First-principles data

compound, system, theory, remark, result
reaction Rh(Me-amd)(CO)2* → Rh(CH3NC(CH3)NCH2)(CO)2* + H* on Rh(111) precovered with 10.2 Si per nm², "1.57 nm² cell, Me-amd: N,N'-dimethylacetamidinate", harmonic transition-state theory on optB88-vdW//rev-vdW-DF2, "the same calculation in rev-vdW-DF2 missed its lab check on clean surfaces' barriers; may be too fast, as any rise to the separated fragments isn't counted", log10 of the reactive uptake coefficient per gas-surface collision at T = 300 °C 0.0
the reaction NH3* → NH2* + H* on Mo(110) precovered with 2.3 (EtCp) per nm², 1.75 nm² cell, harmonic transition-state theory on rev-vdW-DF2, this method missed its lab check on clean surfaces' barriers; any barrier to entering the layer is left out, "log₁₀ of the reaction probability per gas-surface collision at 300 °C, without blocking by the layer -2.8"
reaction Ru(chd)(CO)3* → Ru(chd)(CO)2* + CO* on Ru(10-15) precovered with 11.8 H per nm², "1.69 nm² cell, chd: 1,3-cyclohexadiene", harmonic transition-state theory on r²SCAN+rVV10//rev-vdW-DF2, "the same calculation in rev-vdW-DF2 missed its lab check on clean surfaces' barriers; no saddle, as the path falls straight to the products; may be too fast, as any rise to the separated fragments isn't counted", "log₁₀ of the reaction probability per gas-surface collision at 300 °C, without blocking by the layer 0.0"
reaction TiCpCl3* → TiCpCl2* + Cl* on Al-terminated γ-TiAl(110) precovered with 3.7 CH3CH(CH2)CH3 per nm², 1.37 nm² surface supercell, harmonic transition-state theory on RPBE//rev-vdW-DF2, "the barrier may be too high, as the path starts above the reactants' lowest state; the surface itself rearranges; the layer rearranges into a higher form than its reference, and a lower one may exist; may include a further rebuilding of the surface; may be too fast, as any rise to the separated fragments isn't counted", "log₁₀ of the reaction probability per gas-surface collision at 300 °C, without blocking by the layer -24.9"
AlHF2* → AlHF* + F* on Ir(111), -, harmonic transition-state theory on r²SCAN+rVV10//rev-vdW-DF2, the same calculation in rev-vdW-DF2 missed its lab check on barriers; no saddle was found on the path, log10 of the reactive uptake coefficient per gas-surface collision at T = 300 °C 0.0
the reaction Ni(iPr-amd)2* → Ni(iPr-amd)* + iPr-amd* on Ni/Si-terminated NiSi(111) precovered with 2.6 Si per nm², "1.54 nm² cell, iPr-amd: N,N'-diisopropylacetamidinate", harmonic transition-state theory on RPBE//rev-vdW-DF2, "the path may rise further; only an estimate, as no saddle converged; may be too fast, as any rise to the separated fragments isn't counted", log10 of the reactive uptake coefficient per gas-surface collision at T = 300 °C -20.3
SiH3CH3* → SiH2CH3* + H* on Si-terminated PtSi(011) (b < a < c) with 15.8 Si nm⁻² preadsorbed, 1.58 nm² surface supercell, harmonic transition-state theory on RPBE//rev-vdW-DF2, the surface itself rearranges; the search may have missed a lower arrangement of the layer, log10 of the reactive uptake coefficient per gas-surface collision at T = 300 °C -12.0
"loss of SiH3 from adsorbed SiH3CH3, giving CH3* and SiH3*, on Si-terminated TaSi2(10-12) already carrying 7.9 CH3O per nm²", 1.53 nm² surface supercell, harmonic transition-state theory on r²SCAN+rVV10//rev-vdW-DF2, "the same calculation in rev-vdW-DF2 missed its lab check on clean surfaces' barriers; the layer has a lower arrangement that the search missed; the barrier may be too high, as the path starts above the reactants' lowest state; the surface itself rearranges; counts from the reactant's rearranged layer; the top may be too high, as its layer is in a higher form than the reactant's; the search may have missed a lower arrangement of the layer; may include a further rebuilding of the surface", "log₁₀ of the reaction probability per gas-surface collision at 300 °C, without blocking by the layer -34.0"
reaction IrCl(CO)3* → IrCl(CO)2* + CO* on Al/Ir-terminated IrAl(110) precovered with 3.9 C2H5 per nm², 1.02 nm² surface supercell, harmonic transition-state theory on rev-vdW-DF2, "this method missed its lab check on clean surfaces' barriers; any barrier to entering the layer is left out; may be too fast, as any rise to the separated fragments isn't counted", "log₁₀ of the reaction probability per gas-surface collision at 300 °C, without blocking by the layer 0.0"